Computed values

| crystal | system | theory | remark | result |
|---|---|---|---|---|
| a-HfO₂ with a surface OH coverage of 6.7 per nm² | reaction MoCl5 → MoCl4* + Cl* at a full inhibitor layer of acetylacetone (enol) (bound by Hacac + OH* → C5H7O2* + H2O; 3.3 per nm²), 1.19 nm² periodic slab, gas held at 10 Pa | transition-state theory on rev-vdW-DF2//r2SCAN+rVV10 | not checked against measurements; an electron may have moved between the precursor and the surface; from a constrained structure, not a true saddle; one patch of a glass that a learned potential made; the adsorbed precursor is ionized, so this holds only at about one per cell; the top may be a constrained point on the way into the layer; the top of the way in, as none of the reaction's own was located; with estimated vibrations | log10 of the rate constant of the reaction from the adsorbed state in s⁻¹ (400 °C) -7.0 |
| bare Cu(111) slab | reaction MoO2(acac)2 → MoO(acac)2* + O* (MoO2(acac)2 = bis(acetylacetonato)dioxomolybdenum), 1.48 nm² periodic slab, gas held at 10 Pa | transition-state theory on optB88-vdW//r2SCAN+rVV10 | r2SCAN+rVV10 missed its lab check on sticking probabilities; the path was followed in a higher electronic state; with estimated vibrations | log10 of the rate constant of the reaction from the adsorbed state in s⁻¹ (250 °C) -3.1 |
| amorphous SiO2 with 4.1 OH per nm² | reaction Ru(tmm)(CO)3 → Ru(tmm)(CO)2* + CO (Ru(tmm)(CO)3 = tricarbonyl(trimethylenemethane)ruthenium) at a full inhibitor layer of octylphosphonic acid (bound by OctPO3H2 + OH* → PC8H18O3* + H2O; 4.1 per nm²), 1.45 nm² cell, gas at 10 Pa | transition-state theory on HSE06-D3(BJ)//r2SCAN+rVV10 | not checked against measurements; from a constrained structure, not a true saddle; one patch of a glass that a learned potential made; the slab has a lower form; with estimated vibrations | log10 of the rate constant of the reaction from the adsorbed state in s⁻¹ (250 °C) -50.6 |
| Si(100)-(2×1), with one H on each dimer atom, carrying the product of Si-H* + Ru(C6H6)(chd) → Si-Ru(C6H6)(chd·H)* | reaction Ru(C6H6)(chd·H)* + H2 → RuH(C6H6)* + chd·H2, 1.18 nm² cell, gas at 10 Pa | transition-state theory on HSE06-D3(BJ)//r2SCAN+rVV10 | not checked against measurements; a higher saddle may lie on the way; a lower path may exist; the saddle covers only part of the step | log10 of the rate constant of the reaction from the adsorbed state in s⁻¹ (250 °C) 1.4 |
| (0001) face of ruthenium with atomic oxygen adsorbed in one of every four hcp hollows (2×2 periodicity) | reaction Ru(tmm)(CO)3 → Ru(tmm)(CO)2* + CO* (Ru(tmm)(CO)3 = tricarbonyl(trimethylenemethane)ruthenium) at a full inhibitor layer of (dimethylamino)trimethylsilane (bound by SiMe3(NMe2) → SiC3H9* + C2H6N*; 1.1 per nm²), 1.76 nm² periodic slab, gas held at 10 Pa | transition-state theory on rev-vdW-DF2//r2SCAN+rVV10 | not checked against measurements; a higher saddle may lie on the way; from a constrained structure, not a true saddle; the inhibitors move aside, over an unknown barrier; with estimated vibrations | log10 of the rate constant of the reaction from the adsorbed state in s⁻¹ (250 °C) 8.2 |
| bare W(110) slab | reaction [C4H9S]* + MoO2(acac)2 → acac* + [C4H9S]MoO2(acac) (MoO2(acac)2 = bis(acetylacetonato)dioxomolybdenum) at a full inhibitor layer of butanethiol (bound by BuSH → C4H9S* + ½ H2; 6.1 per nm²), less one molecule per cell,, 1.48 nm² periodic slab, gas held at 10 Pa | transition-state theory on optB88-vdW//r2SCAN+rVV10 | not checked against measurements; from a constrained structure, not a true saddle; its electronic state is in doubt; the reference layer relaxed to a lower form; with estimated vibrations | log10 of the rate constant of the reaction from the adsorbed state in s⁻¹ (250 °C) -29.4 |
| bare TiN(100) | reaction [C6H5O]* + MoCl5 → Cl* + [C6H5O]MoCl4 at a full inhibitor layer of phenol (bound by phenol → C6H5O* + ½ H2; 5.6 per nm²), 1.78 nm² cell, gas at 10 Pa | transition-state theory on optB88-vdW//r2SCAN+rVV10 | not checked against measurements; from a constrained structure, not a true saddle; its electronic state is in doubt; the adsorbed precursor is ionized, so this holds only at about one per cell; with estimated vibrations | log10 of the rate constant of the reaction from the adsorbed state in s⁻¹ (400 °C) -37.1 |
| bare Co(0001) | reaction Ru(tmm)(CO)3 → Ru(tmm)(CO)3* (between the inhibitors; Ru(tmm)(CO)3 = tricarbonyl(trimethylenemethane)ruthenium) at a full inhibitor layer of trimethoxy(propyl)silane (bound by Si(nPr)(OMe)3 → SiC6H15O3* + ½ H2; 1.4 per nm²), 1.47 nm² cell, gas at 10 Pa | transition-state theory on r2SCAN+rVV10 | not checked against measurements; from a constrained structure, not a true saddle; the top may be a constrained point on the way into the layer; with estimated vibrations | log10 of the rate constant of the reaction from the adsorbed state in s⁻¹ (250 °C) 9.5 |
| non-crystalline RuO₂ skin on Ru(0001) carrying 3.8 OH groups per nm² (native oxide of ruthenium, modelled) | reaction Ru(EtCp)2 → C14H17Ru* + H* (by C-H scission; Ru(EtCp)2 = bis(ethylcyclopentadienyl)ruthenium) at a full inhibitor layer of bis(dimethylamino)dimethylsilane (bound by SiMe2(NMe2)2 + H* → SiC4H12N* + C2H7N; 1.9 per nm²), less one molecule per cell,, 1.57 nm² periodic slab, gas held at 10 Pa | transition-state theory on rev-vdW-DF2//r2SCAN+rVV10 | not checked against measurements; an unconfirmed saddle; its electronic state is in doubt; one patch of a glass that a learned potential made; with estimated vibrations | log10 of the rate constant of the reaction from the adsorbed state in s⁻¹ (250 °C) 2.0 |
| wurtzite CoO(0001) with 5.7 bridging OH per nm² (a model of cobalt's native oxide) | reaction C6H11* + H2O → C6H12O + H* at a full inhibitor layer of 3-hexyne (bound by hexyne + H* → C6H11*; 2.8 per nm²), 1.40 nm² cell, gas at 10 Pa | transition-state theory on optB88-vdW//r2SCAN+rVV10 | r2SCAN+rVV10 missed its lab check on layers' densities and losses; a higher saddle may lie on the way; a lower path may exist; includes a rearrangement of the surface; this method nearly closes the oxide's gap; with estimated vibrations | log10 of the rate constant of the reaction from the adsorbed state in s⁻¹ (250 °C) -5.9 |
| β-Si3N4(0001) with 6.0 OH and 6.0 NH per nm², carrying the product of Mo(cht)(CO)3 → Mo(cht)(CO)2* + CO | reaction Mo(cht)(CO)2* + H2 → Mo(cht)(CO)(H2)* + CO, 1.50 nm² periodic slab, gas held at 10 Pa | transition-state theory on optB88-vdW//r2SCAN+rVV10 | not checked against measurements; a lower path may exist; the precursor's own reaction is doubtful; the slab has a lower form | log10 of the rate constant of the reaction from the adsorbed state in s⁻¹ (250 °C) -5.1 |
| a-Al₂O₃ with a surface OH coverage of 7.2 per nm² | reaction [C7H5O2]* + MoCl5 → Cl* + [C7H5O2]MoCl4* at a full inhibitor layer of benzoic acid (bound by PhCOOH + OH* → C7H5O2* + H2O; 4.5 per nm²), less one molecule per cell,, 1.11 nm² periodic slab, gas held at 10 Pa | transition-state theory on rev-vdW-DF2//r2SCAN+rVV10 | not checked against measurements; from a constrained structure, not a true saddle; one patch of a glass that a learned potential made; the slab has a lower form; with estimated vibrations | log10 of the rate constant of the reaction from the adsorbed state in s⁻¹ (400 °C) -4.4 |
| Cu2O(100) with 5.6 bridging OH per nm² (a model of copper's native oxide) | reaction Hf(NMe2)4 → Hf(NMe2)3* + NMe2* (Hf(NMe2)4 = tetrakis(dimethylamido)hafnium) at a full inhibitor layer of aniline (bound by aniline + OH* → C6H6N* + H2O; 4.2 per nm²), less one molecule per cell,, 1.43 nm² cell, gas at 10 Pa | transition-state theory on HSE06-D3(BJ)//r2SCAN+rVV10 | not checked against measurements; from a constrained structure, not a true saddle; the top may be a constrained point on the way into the layer; with estimated vibrations | log10 of the rate constant of the reaction from the adsorbed state in s⁻¹ (250 °C) -14.7 |